With r2SCAN meta-GGA, we obtain for an In atom (bonded to 6 O; 3.71 Å from the defect) at interstitial H (charge -1; as H on metal; nearest metals Ga at 1.6 Å, Ga at 2.9 Å, In at 3.0 Å, Zn at 3.5 Å and Ga at 3.5 Å) in amorphous 3:2:1 indium-gallium-zinc oxide (remark: not checked against measurements; a learned potential made the glass; usually not the lowest form at this charge; without the cell's charged background, about 0.2 eV higher per unit of positive charge; with the core hole its sign may differ) an initial-state In 1s binding-energy shift (relative to its element's mean in the defect-free film) of 0.03 eV and an initial-state In 1s binding-energy shift (relative to the same atom without the defect) of 0.06 eV.